InNbTi2 in Cmcm by HSE06 => N(E) within ~0.2 eV of EF 0.733 states/eV per atom
(100)-oriented MoW6 surface in C2/m, 9.0-Å-thick slab by LDA => N(E) within ~0.2 eV of EF 0.750 states/eV per atom
Ta3Mo in Fm-3m, (110) surface, 6.9 Å film by r2SCAN => N(E) within ~0.2 eV of EF 1.101 states/eV per atom
Fe2C in Pbcm, (010) surface, 7.3 Å film by HSE06 => N(E) within ~0.2 eV of EF 0.209 states/eV per atom, spin polarization around the Fermi energy -27.30 %, maximum spin magnetic moment on a single atom 3.195 μ_B
RuRb2Cl4Br2 in I4/mmm by r²SCAN+SOC (remark: doubtful: the run may have ended in a false, metastable or unconverged electronic or spin state) => N(E) within ~0.2 eV of EF 0.435 states/eV per atom
(100)-oriented CuPd6As surface in I4/mmm, 10.1-Å-thick slab by r²SCAN+rVV10 => N(E) within ~0.2 eV of EF 0.667 states/eV per atom
Sr6PtBi2 in P-62m, (10-10) surface, 22.9 Å film by PBEsol => N(E) within ~0.2 eV of EF 0.711 states/eV per atom
(100)-oriented Ni2Ir8V surface in C2/m, 13.0-Å-thick slab by HSE06 => N(E) within ~0.2 eV of EF 0.690 states/eV per atom
Ba6Mg5Ag in Cmmm, (010) surface, 9.0 Å film by r2SCAN (remark: doubtful) => N(E) within ~0.2 eV of EF 1.144 states/eV per atom
FePt2Zn in P4/mmm by rVV10+SOC => N(E) within ~0.2 eV of EF 0.490 states/eV per atom, maximum spin magnetic moment on a single atom 2.875 μ_B, maximum on-site orbital magnetic moment (absolute value) 0.043 μ_B
Pt by TM => N(E) within ~0.2 eV of EF 1.783 states/eV per atom, mean carrier speed at the Fermi energy 4.245 10⁵ m/s
AlGa4La5 in P4/mmm by PBEsol => N(E) within ~0.2 eV of EF 0.602 states/eV per atom, Hill-averaged shear modulus GH 30.50 GPa, Young's modulus (Voigt–Reuss–Hill average) 77.80 GPa, C11 80.76 GPa, C12 46.39 GPa, C13 46.65 GPa
(110)-oriented CoIrMo2 surface in P4/mmm, 3.8-Å-thick slab by PBEsol (remark: doubtful) => N(E) within ~0.2 eV of EF 1.078 states/eV per atom
(11-20)-oriented SnTi4C2P surface in P-6m2, 6.3-Å-thick slab by HSE06 => N(E) within ~0.2 eV of EF 0.455 states/eV per atom
(100)-oriented Fe4ScAs2 surface in P42/mnm, 10.4-Å-thick slab by r2SCAN => N(E) within ~0.2 eV of EF 0.671 states/eV per atom, spin polarization around the Fermi energy -20.60 %, maximum spin magnetic moment on a single atom 2.839 μ_B
InPdCa2 in P4/mmm by r2SCAN => N(E) within ~0.2 eV of EF 0.447 states/eV per atom, mean carrier speed at the Fermi energy 7.097 10⁵ m/s
(010)-oriented Rh2Sc7Se2 surface in Imm2, 21.0-Å-thick slab by r²SCAN+SOC => N(E) within ~0.2 eV of EF 0.799 states/eV per atom
Rh4VMg3 in P4/mmm by PBEsol+SOC => N(E) within ~0.2 eV of EF 0.679 states/eV per atom, maximum spin magnetic moment on a single atom 0.276 μ_B, maximum on-site orbital magnetic moment (absolute value) 0.005 μ_B
(111)-oriented Ru6Nb2B surface in Fm-3m, 18.2-Å-thick slab by WC => N(E) within ~0.2 eV of EF 0.936 states/eV per atom
(11-20)-oriented SnPdAg2 surface in P-6m2, 6.0-Å-thick slab by HSE06 (remark: doubtful) => N(E) within ~0.2 eV of EF 0.304 states/eV per atom
Hf4Se, (100)-cut slab, around 8 angstroms thick, outermost hafnium swapped out for tin by r2SCAN => N(E) within ~0.2 eV of EF 0.937 states/eV per atom
Ti6ZnTe2 in P-62m by r2SCAN => N(E) within ~0.2 eV of EF 0.677 states/eV per atom
Co3Ni2Si5 in P4/mmm, (110) surface, 5.9 Å film by HISS => N(E) within ~0.2 eV of EF 0.222 states/eV per atom
(010)-oriented RuB surface in Immm, 7.4-Å-thick slab by vdW-DF3-opt2 => N(E) within ~0.2 eV of EF 0.642 states/eV per atom